| formula | symmetry | case | theory | remark | result |
|---|---|---|---|---|---|
| Ba-substituted polar orthorhombic Hf₀.₅Zr₀.₅O₂ with Ba on 6.25% of cation sites and 3.12% of the O sites vacant to compensate it | - | (001) film at -2% biaxial strain, one quasi-random Hf15Zr15Ba2O62 cell, single domain, axis 1 the long one and 3 along the polarization as counted from fluorite | r²SCAN+rVV10 | not checked against measurements; functionals disagree widely | out-of-plane d33,f of a substrate-clamped film -3.04 pm/V |
| the reaction CH3N(CH)CH2* → CH3N(CH)CH* + H* on Mo(110) | - | - | harmonic transition-state theory on optB88-vdW//rev-vdW-DF2 | the same calculation in rev-vdW-DF2 missed its lab check on barriers | log10 of the forward rate coefficient in s⁻¹ at 200 °C 8.3; log10 of the forward rate coefficient in s⁻¹ at 300 °C 9.2; log10 of the forward rate coefficient in s⁻¹ at 400 °C 9.8; common logarithm of the rate constant of the back reaction in s⁻¹ per site, at 300 °C and unit coverages 5.3 |
| aluminum nitride | - | diffusion of N-site As via N vacancies, path: the lowest for long-range travel within one plane, charge +1 | DD-r²SCAN | a rival form or path lies close; not checked against measurements | ΔVm (> 0 if the migration barrier rises under compression) 5.0 Å^3; strain derivative of the migration barrier for biaxial strain in the (001) plane (tensile positive) -20 meV/%; smallest signed change in migration barrier per unit tensile strain over all orientations, uniaxial stress along [100] -51 meV/%; highest change in migration barrier per unit tensile strain over all orientations, uniaxial stress along [100] 61 meV/% |
| Nb | Im-3m | slip by 1/2[11-1] on (112) | LDA on r²SCAN geometries | not checked against measurements | unstable SFE with out-of-plane relaxation only 851 mJ/m² |
| silicon | - | Ni on a lattice site, charge -1, spin 1/2, about Cs symmetry, nucleus: Ni with 4 Si at 2.23 to 2.27 Å, part of the defect and with the most spin | PBEsol on HSE06 geometries | not checked against measurements; not the lowest state that a search found; the ground state is unsure | nickel-61 quadrupolar coupling constant CQ -32.8 MHz |
| alpha-cristobalite SiO₂ (101) surface carrying 4.9 × 10¹⁴ single silanols/cm² | - | band of the symmetric C-H stretch of CH3 bonded to C (mixed with the symmetric C-H stretch of CH2 bonded to two C; one mode per cell) at the reacting site after the step O-H* + Si(nPr)Cl3 → O-Si(nPr)Cl2* + HCl, 1.6 nm² cell | rev-vdW-DF2 | the product may have lower forms | mean length of the bonds involved in the stretch 1.102 Å |
| (111) surface of TiN with a full oxygen overlayer where the next nitrogen layer would lie and hydrogen on every third oxygen atom | - | Si atom (in C6H19N2Si, which has no bond to the surface; bonded to 2 N and 2 C) of reacted SiMe2(NMe2)2 (turned into C6H19N2Si (with H from the slab, with no bond to the surface)), coverage 1.08 per nm² | PBEsol ΔSCF on r²SCAN+rVV10 geometries | not checked against measurements; an idealized termination; other products may be lower; the hole is probably overscreened in this small cell; a charge-transfer final state, so the main line may lie higher | core-level Si 2p3/2 binding-energy shift (relative to Si bonded to 2 N and 2 C in gaseous SiMe2(NMe2)2, after adding the adsorbate-free surface's work function) 0.79 eV |
| tetragonal (P42/nmc) ZrO2 with Lu on 6.25% of the cation sites and compensating vacancies on 1.56% of the O sites | - | clamped to the polar phase's (111) plane at +2% biaxial strain, in its own lowest orientation, one quasi-random Zr30Lu2O63 cell | r²SCAN+rVV10 | not checked against measurements; the tetragonal cell is distorted, and is tetragonal only on average | shortest edge length of the pseudo-cubic unit cell 5.123 Å; intermediate pseudo-cubic cell parameter 5.133 Å; longest edge of the pseudocubic cell 5.237 Å |